First-principles data

Q: What does transition-state theory on ωB97M-V//r2SCAN+rVV10 give for the reaction Ru(chd)(CO)2* + H2 → Ru(chd)(CO)2(H2) (which leaves the surface) on methylated amorphous SiO2 (a model of SiOCH), with 2.8 Si-CH3 and 1.4 OH per nm², carrying the product of Ru(chd)(CO)3 → Ru(chd)(CO)2* + CO (1.45 nm² slab cell, gas phase at 10 Pa) (remark: not checked against measurements; one patch of a glass that a learned potential made; the slab may have a lower form)?
A: The log10 of the net rate per site in s⁻¹, ignoring competing reactions (150 °C) is 0.4, the log10 of the net rate per site in s⁻¹, ignoring competing reactions (250 °C) is 1.3, the log10 of the net rate per site in s⁻¹, ignoring competing reactions (350 °C) is 1.8 and the log10 of the net rate per site in s⁻¹, ignoring competing reactions (450 °C) is 2.3.

Task: estimate the transition-state theory on r2SCAN+rVV10 result for the reaction BuPO3H2 → O2P(OH)Bu* + H* (by O-H scission; BuPO3H2 = butylphosphonic acid) on amorphous HfO2 with 6.7 OH per nm² (1.19 nm² cell, gas at 10 Pa) (remark: this method missed its lab check on sticking probabilities; a lower path may exist; one patch of a glass that a learned potential made; the product can fall back, so it assumes a further step that takes 1 s; with estimated vibrations).
Answer: log10 of the net rate per site in s⁻¹, ignoring competing reactions (150 °C) -0.9, log10 of the net rate per site in s⁻¹, ignoring competing reactions (250 °C) -1.0, log10 of the net rate per site in s⁻¹, ignoring competing reactions (350 °C) -1.1 and log10 of the net rate per site in s⁻¹, ignoring competing reactions (450 °C) -2.4